{"formula": "clean (110) facet of W", "case": "reaction SiH(NMe2)3 → Si(NMe2)3* + H* (SiH(NMe2)3 = tris(dimethylamino)silane) at a full inhibitor layer of aniline (bound by aniline → C6H6N* + ½ H2; 2.0 per nm²), 1.48 nm² supercell", "xc": "r²SCAN+rVV10", "reacting Si-H distance at the transition state [Å]": 1.72, "reacting Si-W distance at the transition state [Å]": 3.18, "reacting H-W distance at the transition state [Å]": 2.56}